DFT results

formula & symmetry & case & method & calculated lowest direct band-gap energy E$_{dir}$ [eV] \\
\hline
Nb$_{2}$BiTaLi$_{4}$O$_{12}$ & R3 & +1.5% uniaxial strain along [0001] & PBE0@PBE & 4.354 \\